Simulation summary

| formula | symmetry | method | remark | highest spin magnetic moment among all atomic sites [μB] |
|---|---|---|---|---|
| Sr₂CrVO₆ | Fm3̄m | PBE | doubtful: the moment doesn't fit the electron count, so bands are partly filled on this k-mesh | 2.284 |